First-principles data

r2SCAN+U shifted to the HSE06 gap run on Rb2FeP2O6 in No. 12 finished: n at 589 nm along the indicatrix axis 16° from the crystallographic c axis = 1.75, RI at 589 nm (along b) = 1.76, principal refractive index at 589 nm (16° from a) = 1.76
GW (G0W0 from HSE06) run on B1 LaN finished: calculated band gap = 0.88 eV
HSE run on RuOCl2 in Immm finished: largest absolute integrated magnetization in any Ru atomic sphere = 0.77 μB
r2SCAN+rVV10 run on CaSb in No. 194 finished: ΔHf = -1.09 eV atom⁻¹
r²SCAN run on antiperovskite Mn3AgN finished: elastic modulus c11 = 252 GPa, elastic modulus c12 = 73.6 GPa, elastic modulus c44 = 88.8 GPa
r²SCAN run on Hf5Ru4Zn in No. 123 finished: modulus of elasticity in shear = 98.8 GPa, modulus of elasticity = 252 GPa, Poisson's ratio ν = 0.27, density = 13.3 g/cm3, incompressibility K = 186 GPa, AU = 0.12
r²SCAN run on SrEu(CN2)I2 in No. 8 finished: conduction-band effective mass = 0.82 m0
r²SCAN run on Ti5PtZn2 in No. 139 finished: real part of the dielectric constant at a wavelength of 633 nm = -3.3, imaginary part of the dielectric constant at a wavelength of 633 nm = 17